Calculated properties

We ran PBEsol on trigonal Rh$_7$Ni$_2$ (P$\bar{3}$1m) and found that its formation energy is 0.05 eV/atom.

We ran PBEsol on A15 trimolybdenum silicide (remark: doubtful) and found that its electronic density of states near the Fermi level (within about 0.2 eV) is 0.495 states/eV per atom.

When MoSeTe (Cm) (-1% biaxial strain in the (100) plane) is calculated with rev-vdW-DF2 (remark: doubtful), the directional harmonic mean hole mass ⟨1/m$_h$*⟩⁻¹ is 1.854 m_0.

When rhombohedral MgMnRu$_2$ (R$\bar{3}$m) is calculated with HSE06, the electronic density of states near the Fermi level (within about 0.4 eV) is 0.625 states/eV per atom, the spin polarisation in the vicinity of the Fermi level is -25.55 % and the maximum local spin moment is 3.780 Bohr magnetons.

We ran r²SCAN on hexagonal LaIrAl (P$\bar{6}$2m) and found that its electronic density of states near the Fermi level (within about 0.2 eV) is 0.666 states/eV per atom.

We ran HSE06 on orthorhombic CaN$_6$ (Fddd) (-2.4% biaxial strain in the (100) plane) and found that its electron effective mass m* is 0.78 m_0.

When tetragonal BaCuSeF (P4/nmm) (on the lattice of BaCuTeF) is calculated with LDA, the calculated band gap is 1.11 eV. When BaCuSeF (P4/nmm) is measured, the band gap is 3.0 eV (298 K, bulk, undoped).

We ran HSE06 on orthorhombic PbSnS$_2$ (Amm2) (remark: doubtful: the k-points may have missed a band edge, or a crossing of bands) and found that its calculated lowest direct bandgap is 1.735 eV.

When Gd2Cu2S5 (P42/m) is calculated with PBEsol, the elastic stiffness c13 is 56.23 GPa, the elastic stiffness c33 is 157.8 GPa, the elastic stiffness c44 is 3.86 GPa, the maximum local spin moment is 6.884 Bohr magnetons and the Poisson's ratio (Hill) is 0.416.

When orthorhombic Ti$_2$Pt$_3$ (Cmcm) is calculated with r²SCAN, the electronic density of states near the Fermi level (within about 0.2 eV) is 0.578 states/eV per atom.

When tetragonal La$_2$Pd$_4$Al$_3$Si (P$\bar{4}$m2) (+2.4% biaxial strain in the (100) plane, other dimensions held) is calculated with optB88-vdW, the calculated band gap is 0.00 eV.

When trigonal In$_4$NPAs$_2$ (P3m1) (at 4 GPa) is calculated with r²SCAN, the ΔV/V is -5.062 %.